cubic antiperovskite Na3OCl by GW (G₀W₀@PBE) → calculated minimum direct band gap 3.666 eV
Ag2PbGeSe4 (space group I-4) by PBE → me* 0.47 m_0
HfNbSi4 (space group F222, #22) by PBE → DOS near EF (about ±0.2 eV) 0.227 states/eV per atom
HfSi (hafnium monosilicide) (space group Cmmm, #65), in the TiSi lattice by r2SCAN → average nearest-neighbor distance ⟨dNN⟩ 2.630 angstrom, mean bond length between the Hf site and its 12 nearest neighbours 2.740 angstrom